* amorphous SiO2 with 4.1 OH per nm², C atom (in C4H11O3Si; bonded to 3 H and C; one of 2 alike) of the adsorbed product of the step O-Si(OEt)3* + H2O → O-Si(OH)(OEt)2* + EtOH (earlier: Si(OEt)4 binds at O-H and loses OEt as EtOH), coverage 0.69 per nm²: r2SCAN ΔSCF on r2SCAN+rVV10 geometries (remark: not checked against measurements; one small patch, and a learned potential made the glass; the surface is metastable, as it has a lower form; the product may have lower forms) core-level C 1s binding-energy shift (relative to C bonded to 3 H and C in gaseous Si(OEt)4) 0.08 eV, initial-state part of the C 1s shift (relative to C bonded to 3 H and C in gaseous Si(OEt)4) 0.47 eV, final-state (screening) part of the C 1s shift (relative to C bonded to 3 H and C in gaseous Si(OEt)4) -0.39 eV